We ran DD-r²SCANH on orthorhombic Li2SiOS2 (Cmc21) and found that its DD-r2SCANH minimum direct gap minus fundamental gap is 0.00 eV.